* bulk SnF₄ crystal [I4/mmm], etch reaction SnF4(s) + 3 Hacac(g) → SnF(acac)3(g) + 3 HF(g): rev-vdW-DF2//r2SCAN+rVV10 (remark: only r2SCAN+rVV10 has a lab check's verdict) overall reaction energy per atom removed 1.43 eV
* amorphous Al₂O₃ with 7.2 F/nm², reaction Al* + 3 F* + 3 Hhfac(g) → Al vacancy + Al(hfac)3(g) + 3 HF(g) at a top Al atom (originally bonded to 2 O and 2 F), surface unit cell of 1.11 nm²: RPBE//r2SCAN+rVV10 (remark: r2SCAN+rVV10 missed its lab check on which materials etch; one patch of a glass that a learned potential made; the surface is metastable, as it has a lower form) overall reaction energy per atom removed 1.29 eV
* Cl-covered monoclinic HfO₂(1̄11), 9.2 Cl atoms/nm², reaction Hf* + 4 Cl* + 2 NH3(g) → Hf vacancy + HfCl4(NH3)2(g) at a top Hf atom (originally bonded to 4 O and 3 Cl), surface unit cell of 1.31 nm²: RPBE//r2SCAN+rVV10 (remark: not checked against measurements; includes the strain of a crowded layer; may include a rearrangement of the surface) overall reaction energy per atom removed -3.62 eV
* bulk HfF₄ crystal [C2/c], etch reaction HfF4(s) + 3 C2H6(g) → HfF(C2H5)3(g) + 3 HF(g): r2SCAN+rVV10 overall reaction energy per atom removed 10.20 eV